Computed values

BeSrGeO4 (space group Cc) was studied in HSE06, where its calculated bandgap energy equals 5.79 eV.
Within LDA, TaMo2B2 (space group P4/mbm) is found to have a formation energy of -0.50 eV atom⁻¹.
Within PBE0, Al4P2I3Br3 (space group I-4) is found to have a volume per atom of 30.9 A^3/atom.
Within r2SCAN, the (001) surface of NbSiAs (space group P4/nmm) is found to have an electron work function of 5.16 eV.